Computed values

compound & symmetry & functional & calculated band gap [eV] \\
\hline
CuAuZnGeSe4 & #82 & r²SCAN0 & 1.67 \\
rhombohedral potassium metaniobate & - & HSE06 & 3.69 \\
AgAuCuSbTe4 & #16 & PBEsol+D3(BJ) & 0.00 \\
Ti3W5 intermetallic & #119 & HSE06 & 0.00 \\